| crystal | space group | method | remark | ΔE_mix vs. P42/mnm ZnTe and P42/mnm CdTe [meV per atom] |
|---|---|---|---|---|
| Zn3CdTe4 | Amm2 | r2SCAN+rVV10 | doubtful: it includes the strain energy of another functional's geometry | 12.40 |